LiCu3Cl4 (I-42m, no. 121) was studied in DFT-PBEsol, where its onset of strong absorption (10 per μm) equals 3.510 eV, its reflectance at 589 nm equals 13.94 %, its refractive index at 589 nm equals 2.179, its extinction coefficient at 589 nm equals 0.147, its refractive index at 193 nm equals 2.089 and its extinction coefficient at 193 nm equals 0.846.
Mg2AgGaSeS3 (Cm, no. 8) was studied in DFT-PBEsol, where its onset of strong absorption (10 per μm) equals 2.916 eV, its reflectance at 589 nm equals 22.16 %, its refractive index at 589 nm equals 2.772, its extinction coefficient at 589 nm equals 0.134, its refractive index at 193 nm equals 2.489 and its extinction coefficient at 193 nm equals 1.792.
A neutral O-site vacancy (V_O) in CdO (cadmium(II) oxide) (Pm-3n, no. 223) (24-atom cell) was studied in DFT (r2SCAN), where its onset of strong absorption (10 per μm) equals 1.430 eV, its reflectance at 589 nm equals 21.21 %, its refractive index at 589 nm equals 2.228, its extinction coefficient at 589 nm equals 0.944, its refractive index at 193 nm equals 1.629 and its extinction coefficient at 193 nm equals 0.526.
Within TASK, Cs3KTe2Cl8I4 (P-4m2) is found to have an onset of strong absorption (10 per μm) of 2.713 eV, a reflectance at 589 nm of 14.95 %, a refractive index at 589 nm of 2.260, an extinction coefficient at 589 nm of 0.000, a refractive index at 193 nm of 1.789 and an extinction coefficient at 193 nm of 1.329.
Sr2Y2Cu2SeSTe4 (Amm2, no. 38) was studied in DFT-PBEsol, where its onset of strong absorption (10 per μm) equals 2.127 eV, its reflectance at 589 nm equals 35.68 %, its refractive index at 589 nm equals 3.914, its extinction coefficient at 589 nm equals 0.442, its refractive index at 193 nm equals 1.774 and its extinction coefficient at 193 nm equals 2.268.
Neutral H at an interstitial site (H_i) in Al3PAs2 (I-4m2, no. 119) (30-atom cell) was studied in DFT (r2SCAN), where its onset of strong absorption (10 per μm) equals 3.368 eV, its reflectance at 589 nm equals 24.96 %, its refractive index at 589 nm equals 2.983, its extinction coefficient at 589 nm equals 0.194, its refractive index at 193 nm equals 1.543 and its extinction coefficient at 193 nm equals 2.828.
SrCaGe4O10 (P1) was studied in DFT-PBEsol, where its onset of strong absorption (10 per μm) equals 4.203 eV, its reflectance at 589 nm equals 12.04 %, its refractive index at 589 nm equals 2.063, its extinction coefficient at 589 nm equals 0.000, its refractive index at 193 nm equals 2.284 and its extinction coefficient at 193 nm equals 0.606.
CsTlCu2Ti2Se6 (Pm, no. 6) was studied in BEEF-vdW, where its onset of strong absorption (10 per μm) equals 1.141 eV, its reflectance at 589 nm equals 37.04 %, its refractive index at 589 nm equals 3.058, its extinction coefficient at 589 nm equals 1.721, its refractive index at 193 nm equals 1.528 and its extinction coefficient at 193 nm equals 1.433.
Within DFT-PBEsol, Ba4Sr4Cu3AgSb4 (P-43m, no. 215) is found to have an onset of strong absorption (10 per μm) of 0.533 eV, a reflectance at 589 nm of 47.38 %, a refractive index at 589 nm of 3.540, an extinction coefficient at 589 nm of 2.510, a refractive index at 193 nm of 0.813 and an extinction coefficient at 193 nm of 1.594.
FrLiAg2S2 (C2/m, no. 12) was studied in hybrid DFT (HSE06), where its onset of strong absorption (10 per μm) equals 3.735 eV, its reflectance at 589 nm equals 10.57 %, its refractive index at 589 nm equals 1.963, its extinction coefficient at 589 nm equals 0.000, its refractive index at 193 nm equals 1.425 and its extinction coefficient at 193 nm equals 1.119.
Within WC, CsKS (Pnma, no. 62) is found to have an onset of strong absorption (10 per μm) of 3.424 eV, a reflectance at 589 nm of 14.33 %, a refractive index at 589 nm of 2.218, an extinction coefficient at 589 nm of 0.000, a refractive index at 193 nm of 1.285 and an extinction coefficient at 193 nm of 1.141.
Cs2NiBrCl5 (I4mm, no. 107) was studied in LAK, where its onset of strong absorption (10 per μm) equals 1.326 eV, its reflectance at 589 nm equals 6.638 %, its refractive index at 589 nm equals 1.347, its extinction coefficient at 589 nm equals 0.513, its refractive index at 193 nm equals 1.746 and its extinction coefficient at 193 nm equals 0.001.